{"formula": "CuBi₂PtO₆", "sg": "R3", "xc": "DFT (PBEsol)", "total magnetic moment per atom [μ_B/atom]": 0.10}
{"formula": "LaCo12", "sg": "I4/mmm", "xc": "HSE06 hybrid DFT", "total magnetic moment per atom [μ_B/atom]": 1.62}